compound  symmetry  case  method  remark  result
single layer of NbOI$_2$-type NbOBr$_2$  -  ε = +2% along the M–O chain direction, halogen-bridged axis held fixed, relaxed from a polar initial structure  DFT-PBEsol  not checked against measurements  calculated electronic band gap 0.96 eV
hydroxylated α-Al2O3(0001), with 15.3 bridging OH per nm²  -  band of the antisymmetric C-H stretch of CH3 bonded to O (4 modes per cell) at the reacting site after the step O-H* + SiPh(OMe)3 → O-SiPh(OMe)2* + MeOH, 1.4 nm² cell  rev-vdW-DF2  such values missed their lab check in r2SCAN+rVV10; the product may have lower forms  intensity-weighted centroid of the harmonic frequencies 2983 1/cm
reaction hfac* → CF3C(O)CC(CF3)O* + H* on Al/Cu-terminated θ-CuAl2(101)  -  hfac: hexafluoroacetylacetonate  RPBE//rev-vdW-DF2  the surface itself rearranges  forward activation barrier from the adsorbed reactant 1.61 eV
BiSbTe$_3$  P2/m  substitutional F on the Te site (F$_\text{Te}$), ordered alloy, 1e site, first shell of 2 Sb and 4 Bi atoms, mean neighbour distance 3.23 Å  hybrid DFT (HSE06)  an unsure finite-size correction; spin-orbit coupling matters here, and is left out; this method missed its lab check  transition level ε(+1/-1) measured from the VBM 0.48 eV; transition level ε(+1/-1) measured down from the CBM 0.15 eV
amorphous In-Ga oxide (In:Ga = 2:1)  -  O atom (bonded to 2 In and 2 Ga; 3.04 Å from the defect) at interstitial H (charge +1; as a hydroxyl; nearest metals In at 2.4 Å, In at 2.4 Å, In at 2.7 Å, Ga at 2.7 Å and Ga at 2.9 Å)  HSE06 on r2SCAN geometries  such values missed their lab check; a learned potential made the glass; the sign means little, as η is near 1  ¹⁷O C_Q -2.46 MHz
anatase TiO2  I41/amd  Ni on Ti's site, charge -1, spin 1/2, about D2d symmetry, nucleus: Ti with 6 O at 1.85 to 1.99 Å, 3.75 Å from the atom with the most spin, mean of 4 alike  DD-PBE0 on HSE06 geometries  hardly checked against measurements for such a metal  isotropic part of the ⁴⁷Ti hyperfine tensor -0.86 MHz; axial component of the ⁴⁷Ti hyperfine tensor, (A∥ − a$_{iso}$)/2 -0.35 MHz
pre-reaction complex of the gas-phase protolysis YCl$_3$ + H$_2$O$_2$ → Y(OOH)Cl$_2$ + HCl  -  singlet spin state  ωB97X-D3(BJ)  -  S − ΣS(free reactants) at 298 K, 1 bar -140.2 J/(mol K); net Hirshfeld charge on the first reactant moiety -0.32 e
amorphous InGaZnO_x (In/Ga/Zn molar ratio 3/2/1)  -  In atom (bonded to 5 O; 3.62 Å from the defect) at an O vacancy with one H 2.9 Å away (charge -1; as H on metal; the missing O was bonded to 1 In, 1 Ga and 2 Zn; the metals nearest to the vacant site are Ga at 1.7 Å, In at 1.9 Å, Zn at 2.2 Å, Zn at 2.3 Å and In at 3.6 Å)  HSE06 on r2SCAN geometries  such values missed their lab check, which had only other elements; a learned potential made the glass; it may ionize in a larger cell; metals trap two of the electrons, and in HSE06 such forms are almost never as stable as charge +1  ¹¹⁵In NMR quadrupolar coupling parameter C_Q -210 MHz
HfZrO$_4$  Pc  Sc–Ti complex (Sc$_\text{Hf}$–Ti$_\text{Hf}$), ferroelectric orthorhombic phase with alternating (001) planes of Hf and Zr, q = -1  DFT (r2SCAN)  -  QTAIM charge of a single O atom 3.9 Å away from the defect centre -1.32 e; average net Bader charge of 2 oxygen atoms at a distance of 4.0 Å from the defect centre -1.33 e
C on Si's site near the interface of SiO2 on Si(001) (model 3)  -  in the silicon, 3.6 Å away from interface 1  DFT (r2SCAN)  one site in one model; shallow levels aren't counted  charge state stable for all Fermi levels in the Si band gap 0.00 e
TS1 (aqueous Si–N cleavage by HF$_2$⁻, Si(OH)$_3$-N(CH$_3$)SiH$_3$ cluster model of SiCN)  -  3 further explicit waters, etchant at 1 mol/L, associative path; at this point: Si-F forms  B3LYP-D4/C-PCM  -  Si–N_LG distance (LG: leaving group) 1.878 Å; imaginary frequency (absolute value) 173 1/cm; forming Si–F bond distance 2.376 Å; ∠(forming bond, bond to LG) 169 degrees
H-terminated Si(100)-(2×1) with one H per dimer atom  -  reaction Si-H* + AlH3(NMe3) → Si-AlH2(NMe3)* + H2 (ligand exchange on a hydrogen-ended surface), calculated in a cell of 1.18 square nanometers  transition-state theory on HSE06-D3(BJ)//r2SCAN+rVV10 with a ωB97M-V cluster correction  not checked against measurements  lg(k/s⁻¹) for passage over the barrier from the adsorbed state at 100 °C -7.3; lg(k/s⁻¹) for passage over the barrier from the adsorbed state at 200 °C -3.0; lg(k/s⁻¹) for passage over the barrier from the adsorbed state at 300 °C -0.3; lg(k/s⁻¹) for passage over the barrier from the adsorbed state at 400 °C 1.7